DFT results

[r2SCAN] Sc₃ZrNi (#12): absolute value of eQV_zz/h at the nickel nucleus = 7.18 MHz, highest nuclear quadrupole resonance frequency of nickel = 3.63 MHz
[r2SCAN shifted to the HSE06 gap] Rb₄Mo₅O₁₅(SeO₃)₂·2H₂O (#5): photon energy at which the direct absorption coefficient reaches 1 μm⁻¹ = 4.21 eV, calculated onset energy in excess of the band gap Eg = 0.10 eV, photon energy at which the direct absorption coefficient reaches 10 μm⁻¹ = 4.95 eV, direct-transition absorption coefficient α(589 nm) = 0.00 per μm, ideal solar cell efficiency for a 0.5 μm thick absorber with direct absorption only = 0.0 %
[r2SCAN] Hf₃Ti₄As₄ (#71): shortest Ti–As bond length = 2.53 Å, shortest Hf–As bond length = 2.71 Å
[r2SCAN+rVV10] Ca2GaBiSb (Pmmn): band center ε_6p − EF of occupied Bi states = -2.96 eV, Sb 5s orbital occupancy per atom = 1.7, band center ε_5s − EF of occupied Sb states = -9.30 eV, Sb 5p orbital occupancy per atom = 4.3, band center ε_5p − EF of occupied Sb states = -2.40 eV
[r2SCAN+U] orthorhombic Tl-2201 (#64): shortest Cu–O bond length = 1.94 Å, shortest Tl–O bond length = 1.99 Å, shortest Ba–O bond length = 2.71 Å
[r2SCAN+rVV10] ZnInGaTe2S2 (C2): effective mass of electrons = 0.26 m_0
[r2SCAN+rVV10] AgMgIn4Se8 (R3m): ħω_p = 1.49 eV, RMS Fermi velocity = 1.62 ×10⁵ m/s, bulk resistivity × electron mean free path = 39.2 ×10⁻¹⁶ Ω m², smallest intraband plasma frequency = 1.42 eV, maximum plasma energy ħω_p = 1.52 eV, ρ0λ along the best axis = 38.9 ×10⁻¹⁶ Ω m²
[r2SCAN] CsLiRhF₆ (#149): volume per atom = 18 Å^3/atom
[r2SCAN+U+rVV10] CsK2TiBr6 (P1): ⟨μ_spin(Ti)⟩ including induced moments = 1 Bohr magnetons
[r2SCAN] Cu₅PdS₄ (#59): 3d-projected local density of states at the Fermi level per eV per copper atom = 0.28, 4d-projected local density of states at the Fermi level per eV per palladium atom = 0.88, 3p-projected local density of states at the Fermi level per eV per sulfur atom = 0.54
[r2SCAN] MoPd₃Pt₁₂ (#123): mean net atomic charge of Mo from Bader analysis = 1.32 e, mean net atomic charge of Pd from Bader analysis = 0.16 e, mean net atomic charge of Pt from Bader analysis = -0.15 e
[r2SCAN+U] CuFe₂V₃O₁₂ (#2): E_f = -1.9 eV atom⁻¹